First-principles data

With rev-vdW-DF2, we obtain for a two-dimensional crystal of CuSnO2 (copper tin oxide) (P4mm, tetragonal) (3 ML) an avg. NN distance rNN of 2.023 angstrom, an out-of-plane distance between the outermost atoms of 10.47 angstrom and a mean spacing of neighbouring layers of 4.453 angstrom.
Calculations on a (10-10) slab of ZrHfC2 (zirconium hafnium carbide) (R-3m, rhombohedral) (slab thickness = 5.7 Å) with DFT (r2SCAN) yield an avg. NN distance rNN of 2.127 angstrom, a vertical distance between the film's topmost and bottommost nuclei of 4.354 angstrom and a minimum distance between any two atoms of 2.107 angstrom.
Calculations on a (0 0 1) slab of intermetallic MnAu2 (I4/mmm, tetragonal) (slab thickness = 13.0 Å) with DFT-PBEsol yield an avg. NN distance rNN of 2.747 angstrom, a vertical distance between the film's topmost and bottommost nuclei of 11.51 angstrom and a minimum distance between any two atoms of 2.739 angstrom.
With DFT (r2SCAN), we obtain for a (11-20) slab of BeCdZnSe3 (beryllium cadmium zinc selenide) (P3m1, trigonal) (slab thickness = 7.9 Å) an avg. NN distance rNN of 2.339 angstrom, a vertical distance between the film's topmost and bottommost nuclei of 7.003 angstrom and a minimum distance between any two atoms of 2.157 angstrom.
With DFT-PBEsol, we obtain for a (1 1 0) slab of intermetallic RuCoAl2 (P4/mmm, tetragonal) (slab thickness = 10.3 Å) an avg. NN distance rNN of 2.475 angstrom, a vertical distance between the film's topmost and bottommost nuclei of 8.328 angstrom and a minimum distance between any two atoms of 2.396 angstrom.
Calculations on the (010) surface of Ga3AlP2As2 (Cm) (4.0 Å film) with DFT-PBE yield an avg. NN distance rNN of 2.347 angstrom, a vertical distance between the film's topmost and bottommost nuclei of 2.627 angstrom and a minimum distance between any two atoms of 2.308 angstrom.
With DFT-PBEsol, we obtain for a (0001) slab of β-tin(IV) nitride (slab thickness = 5.2 Å) an avg. NN distance rNN of 2.010 angstrom, a vertical distance between the film's topmost and bottommost nuclei of 4.794 angstrom and a minimum distance between any two atoms of 1.939 angstrom.
Calculations on a (10-10)-oriented slab of intermetallic AuCuSn2 (≈7 Å thick, Sn → Bi substitution at the outermost Sn sites) with DFT-PBEsol yield an avg. NN distance rNN of 2.638 angstrom, an out-of-plane distance between the outermost atoms of 6.209 angstrom and a minimum distance d_min from a substitution site to any atom in the rest of the slab of 2.759 angstrom.
With DFT-PBEsol, we obtain for a (0 0 1) slab of intermetallic RhNi2Al3 (C2/m, monoclinic) (slab thickness = 18.7 Å) an avg. NN distance rNN of 2.470 angstrom, a vertical distance between the film's topmost and bottommost nuclei of 16.72 angstrom and a minimum distance between any two atoms of 2.386 angstrom.
With DFT-PBEsol, we obtain for the (100) surface of ZrTiGeSi3 (C2) (8.7 Å film) an avg. NN distance rNN of 2.561 angstrom, a vertical distance between the film's topmost and bottommost nuclei of 6.504 angstrom and a minimum distance between any two atoms of 2.462 angstrom.
Calculations on a two-dimensional crystal of arsenic(III) iodide (P-31m, trigonal) (1 ML) with PBE+D3(BJ) yield an avg. NN distance rNN of 2.871 angstrom, an out-of-plane distance between the outermost atoms of 3.364 angstrom and a unit-cell edge length a of 7.104 angstrom.
Calculations on a (1 1 0) slab of L10 NiCu (slab thickness = 7.0 Å) with DFT-PBEsol yield an avg. NN distance rNN of 2.426 angstrom, a vertical distance between the film's topmost and bottommost nuclei of 5.242 angstrom and a minimum distance between any two atoms of 2.403 angstrom.
Calculations on a (1 1 0) slab of SnSiO4 (I41/amd, tetragonal) (slab thickness = 7.0 Å) with DFT-PBE yield an avg. NN distance rNN of 1.741 angstrom, a vertical distance between the film's topmost and bottommost nuclei of 6.630 angstrom and a minimum distance between any two atoms of 1.643 angstrom.
With DFT-PBE, we obtain for a (1 1 0) slab of intermetallic IrCo2Ni (Pmmm, orthorhombic) (slab thickness = 4.2 Å) (remark: not the ground state) an avg. NN distance rNN of 2.465 angstrom, a vertical distance between the film's topmost and bottommost nuclei of 2.048 angstrom and a minimum distance between any two atoms of 2.429 angstrom.
Calculations on the (110) surface of TaNb3 (Fm-3m) (4.6 Å film) with DFT-PBEsol yield an avg. NN distance rNN of 2.681 angstrom, a vertical distance between the film's topmost and bottommost nuclei of 2.160 angstrom and a minimum distance between any two atoms of 2.681 angstrom.
With DFT-PBEsol, we obtain for a two-dimensional crystal of Zr8S8Te5Se3 an avg. NN distance rNN of 2.623 angstrom, an avg. distance from Se to its 3 NNs of 2.682 angstrom and an avg. distance from Te to its 3 NNs of 2.915 angstrom.